Calculated properties

GGA-PBEsol gives CdZnSe2 (R3m) an energy relative to the P-4m2 phase of 11.18 meV per atom.
GGA-PBE gives TaNbP2 (Pmm2) (-2% uniaxial strain along [010]) (remark: doubtful) an average DOS within approximately ±0.2 eV of the Fermi level of 0.112 states/eV per atom.